zirconium(IV) oxide (ZrO2) (P4_2/nmc), Mn replacing Zr (Mn_Zr) / HSE / shortest Mn–O separation, defect charge 0: 1.86 Å / Mn dopant offset from the lattice site at q = 0: 0.38 Å / shortest Mn–O separation, defect charge -1: 1.90 Å / Mn dopant offset from the lattice site at q = -1: 0.31 Å / shortest Mn–O separation, defect charge -2: 2.12 Å / Mn dopant offset from the lattice site at q = -2: 0.01 Å
sapphire (aluminum(III) oxide), interstitial Mn (Mn_i) / DD-RSH-CAM / shortest Mn–O separation, defect charge +5: 1.83 Å / shortest Mn–O separation, defect charge +4: 1.84 Å / shortest Mn–O separation, defect charge +3: 1.89 Å / shortest Mn–O separation, defect charge +2: 2.02 Å / shortest Mn–O separation, defect charge +1: 2.08 Å / shortest Mn–O separation, defect charge -1: 2.07 Å